Computed values

BaAc2PtO5 (P4/mbm) by r2SCAN meta-GGA → electron DOS effective mass 1.2 m₀, N_c at 300 K 3.3e+19 cm^-3, energy offset of the second conduction band from the first 0.00 eV, m_h 2.7 m₀, hole DOS effective mass 3.3 m₀, effective valence band density of states (300 K) 1.5e+20 cm^-3
Na₂Al₂SiS₆ (Cc, #9) by r2SCAN meta-GGA → electron DOS effective mass 0.58 m₀, N_c at 300 K 1.1e+19 cm^-3, energy offset of the second conduction band from the first 0.41 eV, m_h 4.2 m₀, hole DOS effective mass 6.6 m₀, effective valence band density of states (300 K) 4.3e+20 cm^-3
BaEu₂I₆ (P3̄1m, #162) by r2SCAN+rVV10 → electron DOS effective mass 0.97 m₀, N_c at 300 K 2.4e+19 cm^-3, separation between the lowest conduction band and the next one of the same spin 0.17 eV, energy distance to the bottom of the conduction band of opposite spin 0.33 eV, hole DOS effective mass 27 m₀, effective valence band density of states (300 K) 3.4e+21 cm^-3
C₁₃H₉N₂O₃ReS (P1̄, #2) by r2SCAN+rVV10 → electron DOS effective mass 6.1 m₀, N_c at 300 K 3.8e+20 cm^-3, energy offset of the second conduction band from the first 0.00 eV, m_h 45 m₀, hole DOS effective mass 17 m₀, effective valence band density of states (300 K) 1.7e+21 cm^-3
GeVO₄ (Cmmm, #65) by r2SCAN+U → electron DOS effective mass 20 m₀, N_c at 300 K 2.3e+21 cm^-3, separation between the lowest conduction band and the next one of the same spin 0.06 eV, m_h 4.1 m₀, hole DOS effective mass 15 m₀, effective valence band density of states (300 K) 1.4e+21 cm^-3
BiHgTeI (P3m1, #156) by r2SCAN+rVV10 → electron DOS effective mass 0.29 m₀, N_c at 300 K 4e+18 cm^-3, energy offset of the second conduction band from the first 0.45 eV, m_h 0.79 m₀, hole DOS effective mass 1.5 m₀, effective valence band density of states (300 K) 4.8e+19 cm^-3
BaGdAgTe₂Se (Cmcm, #63) by r2SCAN+rVV10 → electron DOS effective mass 0.64 m₀, N_c at 300 K 1.3e+19 cm^-3, separation between the lowest conduction band and the next one of the same spin 0.14 eV, m_h 0.55 m₀, hole DOS effective mass 0.62 m₀, effective valence band density of states (300 K) 1.2e+19 cm^-3
Ni(N₂H₅)₂(SO₄)₂ (P1̄, #2) by r2SCAN+U+rVV10 → electron DOS effective mass 17 m₀, N_c at 300 K 1.8e+21 cm^-3, separation between the lowest conduction band and the next one of the same spin 0.19 eV, m_h 5.2 m₀, hole DOS effective mass 7.2 m₀, effective valence band density of states (300 K) 4.9e+20 cm^-3
Eu₂AtBr₃ (P6₃mc, #186) by r2SCAN+rVV10 → electron DOS effective mass 1.1 m₀, N_c at 300 K 3.1e+19 cm^-3, separation between the lowest conduction band and the next one of the same spin 0.00 eV, energy distance to the bottom of the conduction band of opposite spin 0.50 eV, m_h 25 m₀, hole DOS effective mass 12 m₀
PdAs₂O₆ (Pmna, #53) by r2SCAN meta-GGA → electron DOS effective mass 3.8 m₀, N_c at 300 K 1.9e+20 cm^-3, energy offset of the second conduction band from the first 0.22 eV, m_h 5.5 m₀, hole DOS effective mass 12 m₀, effective valence band density of states (300 K) 1.1e+21 cm^-3
Na₃ScU₂N₆ (C2/m, #12) by r2SCAN meta-GGA → electron DOS effective mass 8.6 m₀, N_c at 300 K 6.4e+20 cm^-3, energy offset of the second conduction band from the first 0.34 eV, m_h 1.5 m₀, hole DOS effective mass 3.5 m₀, effective valence band density of states (300 K) 1.6e+20 cm^-3
AgAlSiSe₄ (I4̄, #82) by r2SCAN+rVV10 → electron DOS effective mass 0.29 m₀, N_c at 300 K 3.8e+18 cm^-3, energy offset of the second conduction band from the first 0.33 eV, m_h 1.1 m₀, hole DOS effective mass 2.7 m₀, effective valence band density of states (300 K) 1.1e+20 cm^-3
C₁₃H₁₉Cl₂NO (P1̄, #2) by r2SCAN+rVV10 → electron DOS effective mass 8.0 m₀, N_c at 300 K 5.7e+20 cm^-3, energy offset of the second conduction band from the first 0.04 eV, m_h 12 m₀, hole DOS effective mass 12 m₀, effective valence band density of states (300 K) 1e+21 cm^-3
Na2Mn2PdO6 (C2/m) by r2SCAN+U → electron DOS effective mass 4.1 m₀, N_c at 300 K 2.1e+20 cm^-3, separation between the lowest conduction band and the next one of the same spin 0.30 eV, m_h 9.6 m₀, hole DOS effective mass 10 m₀, effective valence band density of states (300 K) 8.5e+20 cm^-3
Sr₂TaVO₆ (I4/m, #87) by r2SCAN+U → electron DOS effective mass 1.8 m₀, N_c at 300 K 5.8e+19 cm^-3, separation between the lowest conduction band and the next one of the same spin 0.81 eV, m_h 7.7 m₀, hole DOS effective mass 14 m₀, effective valence band density of states (300 K) 1.3e+21 cm^-3
Cs2Sc2PaTe6 (C2/m) by r2SCAN+rVV10 → electron DOS effective mass 1.7 m₀, N_c at 300 K 5.5e+19 cm^-3, separation between the lowest conduction band and the next one of the same spin 0.02 eV, energy distance to the bottom of the conduction band of opposite spin 0.08 eV, hole DOS effective mass 16 m₀, effective valence band density of states (300 K) 1.6e+21 cm^-3
RbCuAuBr₆ (P1, #1) by r2SCAN+rVV10 → electron DOS effective mass 6.5 m₀, N_c at 300 K 4.2e+20 cm^-3, separation between the lowest conduction band and the next one of the same spin 0.30 eV, energy distance to the bottom of the conduction band of opposite spin 0.34 eV, m_h 5.2 m₀, hole DOS effective mass 4.4 m₀
NaAc₄AuO₈ (Cmmm, #65) by r2SCAN meta-GGA → electron DOS effective mass 2.3 m₀, N_c at 300 K 9e+19 cm^-3, energy offset of the second conduction band from the first 2.69 eV, m_h 6.4 m₀, hole DOS effective mass 10 m₀, effective valence band density of states (300 K) 8.1e+20 cm^-3
Sr₂Ti₆O₁₁N₂ (Cm, #8) by r2SCAN meta-GGA → electron DOS effective mass 3.8 m₀, N_c at 300 K 1.8e+20 cm^-3, energy offset of the second conduction band from the first 0.21 eV, m_h 10 m₀, hole DOS effective mass 8.4 m₀, effective valence band density of states (300 K) 6.1e+20 cm^-3
Na2Ti(OH)6 (R-3) by r2SCAN+rVV10 → electron DOS effective mass 27 m₀, N_c at 300 K 3.6e+21 cm^-3, energy offset of the second conduction band from the first 0.23 eV, m_h 9.6 m₀, hole DOS effective mass 24 m₀, effective valence band density of states (300 K) 2.9e+21 cm^-3
C₅H₅NO₃S (P2₁/c, #14) by r2SCAN+rVV10 → electron DOS effective mass 4.4 m₀, N_c at 300 K 2.3e+20 cm^-3, energy offset of the second conduction band from the first 0.00 eV, m_h 12 m₀, hole DOS effective mass 17 m₀, effective valence band density of states (300 K) 1.7e+21 cm^-3
C2H2N10Rb2 (P21/c) by r2SCAN+rVV10 → electron DOS effective mass 7.0 m₀, N_c at 300 K 4.6e+20 cm^-3, energy offset of the second conduction band from the first 0.00 eV, m_h 16 m₀, hole DOS effective mass 15 m₀, effective valence band density of states (300 K) 1.4e+21 cm^-3
LaCuF₅ (C2/c, #15) by r2SCAN meta-GGA → electron DOS effective mass 21 m₀, N_c at 300 K 2.4e+21 cm^-3, separation between the lowest conduction band and the next one of the same spin 3.23 eV, m_h 13 m₀, hole DOS effective mass 14 m₀, effective valence band density of states (300 K) 1.3e+21 cm^-3
orthorhombic KBF₄ by r2SCAN meta-GGA → electron DOS effective mass 0.60 m₀, N_c at 300 K 1.2e+19 cm^-3, energy offset of the second conduction band from the first 1.79 eV, m_h 26 m₀, hole DOS effective mass 26 m₀, effective valence band density of states (300 K) 3.3e+21 cm^-3
AuAlSe₂ (P4₂/m, #84) by r2SCAN+rVV10 → electron DOS effective mass 1.6 m₀, N_c at 300 K 5.2e+19 cm^-3, energy offset of the second conduction band from the first 0.04 eV, m_h 0.71 m₀, hole DOS effective mass 1.3 m₀, effective valence band density of states (300 K) 3.5e+19 cm^-3
BiAlTeCl4 (I-4) by r2SCAN+rVV10 → electron DOS effective mass 4.3 m₀, N_c at 300 K 2.3e+20 cm^-3, energy offset of the second conduction band from the first 0.06 eV, m_h 9.6 m₀, hole DOS effective mass 11 m₀, effective valence band density of states (300 K) 8.9e+20 cm^-3
Rb₂KVI₆ (R3̄, #148) by r2SCAN+U+rVV10 → electron DOS effective mass 4.7 m₀, N_c at 300 K 2.6e+20 cm^-3, separation between the lowest conduction band and the next one of the same spin 0.95 eV, energy distance to the bottom of the conduction band of opposite spin 1.26 eV, m_h 2.7 m₀, hole DOS effective mass 1.9 m₀
Rb₂BaPaS₄ (P2/m, #10) by r2SCAN+rVV10 → electron DOS effective mass 1.8 m₀, N_c at 300 K 6.3e+19 cm^-3, separation between the lowest conduction band and the next one of the same spin 0.02 eV, energy distance to the bottom of the conduction band of opposite spin 0.19 eV, m_h 24 m₀, hole DOS effective mass 7.9 m₀
HgSnBrCl (Pm, #6) by r2SCAN+rVV10 → electron DOS effective mass 0.72 m₀, N_c at 300 K 1.5e+19 cm^-3, energy offset of the second conduction band from the first 1.14 eV, m_h 0.84 m₀, hole DOS effective mass 1.6 m₀, effective valence band density of states (300 K) 5e+19 cm^-3
EuAl₂S₄ (Cccm, #66) by r2SCAN meta-GGA → electron DOS effective mass 0.48 m₀, N_c at 300 K 8.3e+18 cm^-3, separation between the lowest conduction band and the next one of the same spin 0.39 eV, energy distance to the bottom of the conduction band of opposite spin 0.40 eV, hole DOS effective mass 39 m₀, effective valence band density of states (300 K) 6.2e+21 cm^-3
AgBiCuF₆ (C2/c, #15) by r2SCAN meta-GGA → electron DOS effective mass 19 m₀, N_c at 300 K 2.1e+21 cm^-3, separation between the lowest conduction band and the next one of the same spin 1.86 eV, m_h 6.7 m₀, hole DOS effective mass 7.7 m₀, effective valence band density of states (300 K) 5.4e+20 cm^-3
Rb4TlBr5 (I4/m) by r2SCAN+rVV10 → electron DOS effective mass 5.3 m₀, N_c at 300 K 3.1e+20 cm^-3, energy offset of the second conduction band from the first 0.43 eV, m_h 1.3 m₀, hole DOS effective mass 5.1 m₀, effective valence band density of states (300 K) 2.9e+20 cm^-3